According to MS0, CdMg7S6Se2 (space group P3m1) (+3% biaxial strain in the (0001) plane) has a mean electron mass of 0.33 electron masses.
At the DFT (r2SCAN) level, HgMg3Se2Te2 (space group R3m) shows a mean electron mass of 0.14 electron masses.
According to r²SCAN+D3(BJ), CH7Ga3O (space group #2) (remark: doubtful) has a mean electron mass of 3.26 electron masses.
According to r²SCAN+D3(BJ), CH8N4O4Te (space group P-1) (-2% biaxial strain in the (100) plane) has a mean electron mass of 0.95 electron masses.
According to DFT (LDA), Pb2MgSe3 (space group Immm) has a mean electron mass of 0.18 electron masses.
At the rVV10 level, C20H17ClN2O4 (space group #1) (at 3 gigapascals) (remark: doubtful) shows a mean electron mass of 5.15 electron masses.
At the rVV10 level, SrPbPCl (space group #25) (remark: doubtful) shows a mean electron mass of 0.73 electron masses.
According to HLE16, CsSrBi (space group #129) has a mean electron mass of 0.26 electron masses.